Computed values

Formula	Symmetry	Theory	Remark	Result
Ga3Al3P2Sb4	#156	DFT-PBEsol	without LO-TO splitting	highest-frequency Γ mode without LO–TO splitting 412 cm⁻¹
rocksalt GeC	-	LAK	doubtful: it includes the strain energy of another functional's geometry	E − E(R3m) 1027 meV/atom
K2SnPbF6	Pm	DFT-r2SCAN	-	static dielectric constant κ 11.5
BaCaI4	Cmmm	DFT-r2SCAN	-	ω_max(Γ) of the simulation cell 174.8 cm⁻¹